Simulation summary

| Compound | Symmetry | System | Functional | Remark | Thermoelectric power at 900 K and a carrier density of 1e+18 cm⁻³ [μV K⁻¹] | Thermoelectric power at 900 K and a carrier density of 1e+19 cm⁻³ [μV K⁻¹] | Thermoelectric power at 900 K and a carrier density of 1e+20 cm⁻³ [μV K⁻¹] | Thermoelectric power at 900 K and a carrier density of 1e+21 cm⁻³ [μV K⁻¹] |
|---|---|---|---|---|---|---|---|---|
| Cu2In2SiS6 | Cc | holes | r²SCAN + spin-orbit coupling | The undoped crystal's own electrons and holes change the coefficient by 10 μV/K or more up to 10¹⁸ per cm³ at 600 K and up to 10¹⁹ at 900 K, and the second set's often at heavier doping and lower temperature too. Those values, of which some even have their sign reversed, hang on the gap, and on giving electrons and holes the same relaxation time. r2SCAN usually makes a gap too narrow. HSE06 gives these bands a gap of 1.69 eV | -314 | 448 | 385 | 195 |